Simulation summary

Q: What does transition-state theory on rev-vdW-DF2//r2SCAN+rVV10 give for the reaction O-H* + MoO2Cl2 → O-MoOCl2(OH)* at a full inhibitor layer of ethanol (bound by EtOH + OH* → C2H5O* + H2O; 4.7 per nm²), less one molecule per cell, on amorphous Ta2O5 surface bearing 4.7 OH groups per nm² (lateral cell area 1.27 nm², under 10 Pa of gas) (remark: not checked against measurements; one patch of a glass that a learned potential made; the product can fall back, so it assumes a further step that takes 1 s; the slab has a lower form; with estimated vibrations)?
A: The log10 of net reaction events per site per second at 250 °C, disregarding competing reactions is -9.6, the log10 of net reaction events per site per second at 400 °C, disregarding competing reactions is -10.6 and the log10 of net reaction events per site per second at 550 °C, disregarding competing reactions is -11.1.

Task: estimate the transition-state theory on r2SCAN+rVV10 result for the reaction [C2H3O2]* + Ru(cymene)(chd) → [C2H3O2]Ru(cymene)* + chd (Ru(cymene)(chd) = (1,3-cyclohexadiene)(p-cymene)ruthenium) at a full inhibitor layer of acetic acid (bound by AcOH + NH2* → C2H3O2* + NH3; 4.3 per nm²), less one molecule per cell, on non-crystalline Si3N4 with 4.3 surface NH2 and 4.3 surface NH per square nanometer (lateral cell area 1.16 nm², under 10 Pa of gas) (remark: not checked against measurements; from a constrained structure, not a true saddle; its edge-sharing tetrahedra may be unusually reactive; one patch of a glass that a learned potential made; the slab has a lower form; the true top may be higher; with estimated vibrations).
Answer: log10 of net reaction events per site per second at 150 °C, disregarding competing reactions -28.1, log10 of net reaction events per site per second at 250 °C, disregarding competing reactions -22.9 and log10 of net reaction events per site per second at 350 °C, disregarding competing reactions -19.3

Task: estimate the transition-state theory on rev-vdW-DF2//r2SCAN+rVV10 result for the reaction O-H* + HfCl4 → O-HfCl3* + HCl at a full inhibitor layer of CF3COOH (bound by CF3COOH + OH* → C2O2F3* + H2O; 3.4 per nm²), less one molecule per cell, on amorphous SiO2 surface bearing 4.1 OH groups per nm² (lateral cell area 1.45 nm², under 10 Pa of gas) (remark: not checked against measurements; one patch of a glass that a learned potential made; the slab has a lower form; with estimated vibrations).
Answer: log10 of net reaction events per site per second at 150 °C, disregarding competing reactions 1.2, log10 of net reaction events per site per second at 250 °C, disregarding competing reactions 0.8 and log10 of net reaction events per site per second at 350 °C, disregarding competing reactions 0.6

Q: What does transition-state theory on r2SCAN+rVV10 give for the reaction pyridine → C5H4N* + H* (by C-H scission, on the surface's metal atoms) on TiN (100), bare (lateral cell area 1.16 nm², under 10 Pa of gas) (remark: this method missed its lab check on sticking probabilities; assumes that the H is carried off; its electronic state is in doubt)?
A: The log10 of net reaction events per site per second at 150 °C, disregarding competing reactions is -0.3, the log10 of net reaction events per site per second at 250 °C, disregarding competing reactions is 1.3, the log10 of net reaction events per site per second at 350 °C, disregarding competing reactions is 1.1 and the log10 of net reaction events per site per second at 450 °C, disregarding competing reactions is 1.1.

Task: estimate the transition-state theory on optB88-vdW//r2SCAN+rVV10 result for the reaction MoCl5 → MoCl5* (between the inhibitors) at a full inhibitor layer of acetylacetone (enol) (bound by Hacac → C5H7O2* + ½ H2; 2.7 per nm²) on pristine Co(0001) (lateral cell area 1.47 nm², under 10 Pa of gas) (remark: not checked against measurements; each molecule is taken to wait as the bound ion; from a constrained structure, not a true saddle; other bonds change too; the adsorbed precursor is ionized, so this holds only at about one per cell; the inhibitors move aside, over an unknown barrier; the product can fall back, so it assumes a further step that takes 1 s; the top may be a constrained point on the way into the layer; with estimated vibrations).
Answer: log10 of net reaction events per site per second at 250 °C, disregarding competing reactions -8.0, log10 of net reaction events per site per second at 400 °C, disregarding competing reactions -4.6 and log10 of net reaction events per site per second at 550 °C, disregarding competing reactions -5.6

Q: What does transition-state theory on r2SCAN+rVV10 give for the reaction Hf(OtBu)4 → Hf(OtBu)3* + OtBu* (Hf(OtBu)4 = tetrakis(tert-butoxo)hafnium) at a full inhibitor layer of acetylacetone (enol) (bound by Hacac → C5H7O2* + ½ H2; 2.5 per nm²), less one molecule per cell, on bare Ru(0001) (1.57 nm² cell, gas at 10 Pa) (remark: not checked against measurements; from a constrained structure, not a true saddle; the product can fall back, so it assumes a further step that takes 1 s; with estimated vibrations)?
A: The log10 of net reaction events per site per second at 150 °C, disregarding competing reactions is -8.6, the log10 of net reaction events per site per second at 250 °C, disregarding competing reactions is -10.4 and the log10 of net reaction events per site per second at 350 °C, disregarding competing reactions is -11.5.

Q: What does transition-state theory on rev-vdW-DF2//r2SCAN+rVV10 give for the reaction CH3O3S* + H* → MeSO3H at a full inhibitor layer of methanesulfonic acid (bound by MeSO3H + OH* → CH3SO3* + H2O; 4.2 per nm²) on amorphous HfO2 surface bearing 6.7 OH groups per nm² (1.19 nm² surface unit cell) (remark: r2SCAN+rVV10 missed its lab check on layers' densities and losses; a higher saddle may lie on the way; one patch of a glass that a learned potential made; the loss may only thin the layer)?
A: The log10 of net reaction events per site per second at 150 °C, disregarding competing reactions is -4.2, the log10 of net reaction events per site per second at 250 °C, disregarding competing reactions is 0.2, the log10 of net reaction events per site per second at 350 °C, disregarding competing reactions is 3.1 and the log10 of net reaction events per site per second at 450 °C, disregarding competing reactions is 5.2.

Q: What does transition-state theory on rev-vdW-DF2//r2SCAN+rVV10 give for the reaction Ru(tmm)(CO)3 → Ru(CO)3* + tmm* (Ru(tmm)(CO)3 = tricarbonyl(trimethylenemethane)ruthenium) at a full inhibitor layer of butylamine (bound by BuNH2 → C4H10N* + ½ H2; 6.1 per nm²) on pristine Cu(111) (lateral cell area 1.48 nm², under 10 Pa of gas) (remark: not checked against measurements; a surface atom is drawn up, over an unknown barrier; from a constrained structure, not a true saddle; its electronic state is in doubt; the final products' energy is unknown; with estimated vibrations)?
A: The log10 of net reaction events per site per second at 150 °C, disregarding competing reactions is -36.2, the log10 of net reaction events per site per second at 250 °C, disregarding competing reactions is -29.3 and the log10 of net reaction events per site per second at 350 °C, disregarding competing reactions is -24.7.

Q: What does transition-state theory on optB88-vdW//r2SCAN+rVV10 give for the reaction [O]* + MoO2Cl2 → Cl* + [O]MoO2Cl* at a full inhibitor layer of pivalic acid (bound by tBuCOOH → C5H9O* + O* + ½ H2; 2.6 per nm²) on pristine Mo(110) (lateral cell area 1.54 nm², under 10 Pa of gas) (remark: not checked against measurements; from a constrained structure, not a true saddle; the product can fall back, so it assumes a further step that takes 1 s; the top may be a constrained point on the way into the layer; with estimated vibrations)?
A: The log10 of net reaction events per site per second at 250 °C, disregarding competing reactions is -4.2, the log10 of net reaction events per site per second at 400 °C, disregarding competing reactions is -6.4 and the log10 of net reaction events per site per second at 550 °C, disregarding competing reactions is -7.8.

Task: estimate the transition-state theory on r2SCAN+rVV10 result for the reaction Mo(C6H6)2 → Mo(C6H6)* + C6H6 at a full inhibitor layer of bis(dimethylamino)dimethylsilane (bound by SiMe2(NMe2)2 + H* → SiC4H12N* + C2H7N; 1.8 per nm²) on amorphous Al2O3 surface bearing 7.2 OH groups per nm² (lateral cell area 1.11 nm², under 10 Pa of gas) (remark: not checked against measurements; a structure isn't fully relaxed; from a constrained structure, not a true saddle; one patch of a glass that a learned potential made; the slab has a lower form; with estimated vibrations).
Answer: log10 of net reaction events per site per second at 150 °C, disregarding competing reactions -22.0, log10 of net reaction events per site per second at 250 °C, disregarding competing reactions -17.1 and log10 of net reaction events per site per second at 350 °C, disregarding competing reactions -13.8

Task: estimate the transition-state theory on r2SCAN+rVV10 result for the reaction [S]* + Ta(NMe2)5 → NMe2* + [S]Ta(NMe2)4 (Ta(NMe2)5 = pentakis(dimethylamido)tantalum) at a full inhibitor layer of butanethiol (bound by BuSH → C4H9* + S* + ½ H2; 2.7 per nm²) on bare W(110) (1.48 nm² cell, gas at 10 Pa) (remark: not checked against measurements; with estimated vibrations).
Answer: log10 of net reaction events per site per second at 150 °C, disregarding competing reactions -38.2, log10 of net reaction events per site per second at 250 °C, disregarding competing reactions -30.5 and log10 of net reaction events per site per second at 350 °C, disregarding competing reactions -25.2